According to r2SCAN-D4//ωB97X-D3(BJ), gaseous Co(NH2NH)(EtCp) has an energy of the quartet relative to the doublet of 53.9 kJ/mol.